Simulation summary

Si2H6* decomposition to 2 SiH3* over silicon-terminated TiSi(210) (axis convention b < c < a); r2SCAN+rVV10//rev-vdW-DF2 (remark: the same calculation in rev-vdW-DF2 missed its lab check; an adsorbate has partly split); forward activation barrier from the adsorbed reactant 0.60 eV
decomposition of surface-bound NH3 to surface-bound NH2 and H on Mo(321) with 9.0 coadsorbed C atoms per nm², cell cross-section 1.11 nm^2; r2SCAN+rVV10//rev-vdW-DF2 (remark: the same calculation in rev-vdW-DF2 missed its lab check on clean surfaces' barriers; the surface itself rearranges; the search may have missed a lower arrangement of the layer; may include a further rebuilding of the surface); forward activation barrier from the adsorbed reactant 0.98 eV; transition-state destabilisation relative to the clean surface, both energies referenced to the gas (positive = less stable) 0.22 eV